DFT results

formula  symmetry  case  functional  result
GaAlBAs3  P3m1  -3% biaxial strain in the (0001) plane  HSE06  calculated smallest direct gap 1.299 eV
KRb2CsH4  P4/mmm, no. 123  -  HSE06  formation energy -0.17 eV/atom
ScGe2  Cmcm, no. 63  +1% biaxial strain in the (001) plane  LDA (VWN)  density of states within about 0.2 eV of the Fermi level 0.436 states/eV per atom
Ga2CaO4  Fd-3m, no. 227  -  PBEsol  formation energy -2.23 eV/atom